| compound | space group | case | method | Debye temperature from elastic constants [K] | experiment |
|---|---|---|---|---|---|
| TiTaN2 | P-3m1 | - | DFT-PBEsol | 689.2 | - |
| TaNbC2 | P4/mmm | - | DFT-PBEsol | 640.2 | - |
| AlBAs2 | R3m | - | DFT-PBEsol | 468.6 | - |
| HfNbB2 | R-3m | - | DFT-PBEsol | 513.7 | - |
| ordered ZnS0.5Te0.5 | P-4m2 | - | DFT-PBEsol | 269.8 | - |
| TaRuCo2 | P4/mmm | - | DFT-PBEsol | 467.5 | - |
| ScGaAl2N4 | I-4 | - | DFT-PBEsol | 647.3 | - |
| GaBP2 | P3m1 | - | DFT-PBEsol | 610.9 | - |
| TiSi3C4 | P-4m2 | - | DFT-PBEsol | 788.0 | - |
| NiAs-type PtSn | P63/mmc | under 2 GPa | DFT-PBEsol | 237.4 | - |
| hcp Y | P63/mmc | - | DFT-PBEsol | 251.1 | Debye temperature = 258 K (α, 0 K, from elastic constants) |
| ordered Cs0.5K0.5F | P4/mmm | - | DFT-PBEsol | 218.0 | - |
| HfSiC2 | P-4m2 | under biaxial strain of +1% in the (001) plane | DFT-PBEsol | 343.4 | - |
| Os | P63/mmc | - | r2SCAN+rVV10 | 482.0 | Debye temperature = 500 K (hexagonal) |
| K2ClF | P4/mmm | - | DFT-PBEsol | 269.8 | - |
| NbHfCN | P4/mmm | - | DFT-r2SCAN | 611.3 | - |
| ordered Hf0.5Zr0.5Ge0.5Si0.5 | P4/mmm | - | DFT-r2SCAN | 322.9 | - |
| PtCuAl | P3m1 | - | DFT-r2SCAN | 313.3 | - |
| K4HI3 | Pm-3m | - | PET-OMAD-S (machine-learned potential) | 151.2 | - |
| TiMoGe2 | P4mm | - | DFT-r2SCAN | 449.0 | - |
| ε-HfH2 | - | - | DFT (LDA) | 294.0 | - |
| NiRuAl2 | P4/mmm | - | DFT (LDA) | 576.9 | - |
| Li4I3Cl | Pm-3m | - | PET-OMAD-S (machine-learned potential) | 231.2 | - |
| BeZnS2 | P3m1 | - | DFT-PBEsol | 465.7 | - |
| Pt2Si | I4/mmm | - | DFT-PBEsol | 287.9 | - |
| ordered Si0.5Sn0.5 | Imm2 | - | DFT-PBEsol | 275.8 | - |
| Lu2InN3 | P-3m1 | - | DFT-PBEsol | 449.3 | - |
| potarite (PdHg) | P4/mmm | - | DFT-PBEsol | 207.8 | - |
| CaMg2As2 | P-3m1 | - | DFT-PBEsol | 384.4 | - |
| rock-salt YS | Fm-3m | - | DFT-r2SCAN | 379.7 | Debye temperature = 387 K (NaCl structure, from elastic constants, from measured elastic constants) |
| TaMo2 | I4/mmm | - | DFT-PBE | 387.3 | - |
| ordered GeS0.5Te0.5 | R3m | - | rev-vdW-DF2 | 246.7 | - |